With HSE06, we obtain for LaCu4In [F-43m] a theoretical energy band gap of 0.33 eV.

Calculations on In2Ga4P3Sb3 [P3m1] with r2SCAN yield a ΔH_f of -0.30 eV/atom.

Calculations on RbLaSSe [R3m] (constrained to the CsLaSSe lattice) with r2SCAN+SOC yield a theoretical energy band gap of 2.67 eV.

Calculations on In2CS [I-42d] with PBEsol (remark: doubtful) yield an ε_∞ (isotropic average) of 9.297 and an orientationally averaged refractive index in the long-wavelength limit of 3.049.

Calculations on CdPbGeO4 [Pmc21] ((100) in-plane biaxial strain of -0.8%) with r2SCAN yield a mean atomic volume of 13.8 Å3/atom.

Calculations on Ni4CuAgAl2 [Cmmm] with LAK (remark: doubtful: it includes the strain energy of another functional's geometry) yield a mixing energy relative to Ni2CuAl and Ni2AgAl in the I4/mmm structure of 12.34 meV atom⁻¹.

With r2SCAN, we obtain for K2ZnO2 [Ibam] a mean atomic volume of 16.7 Å3/atom.

Calculations on NaLu2NbO6 [R3] with BLYP (remark: doubtful) yield an average electron effective mass of 3.12 m_0.

Calculations on Fe4AlGaB4 [C2/m] with r2SCAN yield a crystallographic density D_x of 6.637 g/cm³, a mean NN distance of 1.997 Å, a lattice parameter a of 5.797 Å, a length of lattice vector c of 5.653 Å, a cell angle beta (conventional cell) of 104.9 ° and a mean interatomic distance between aluminum and its 2 nearest neighbouring atoms of 2.245 Å.

With r2SCAN, we obtain for Gd2BiO2 [I4/mmm] ([001] axis strained uniaxially by +1%) a lowest ω_opt(Γ) (< 0 if imaginary) of 53.25 cm⁻¹.

With PET-MAD-S 1.6 (machine-learned potential), we obtain for ScYIr4 [F-43m] a lowest ω_opt(Γ) (< 0 if imaginary) of 28.69 cm⁻¹.

With HSE06, we obtain for Zn2STe [I-42d] a theoretical direct gap E_g,dir of 2.417 eV.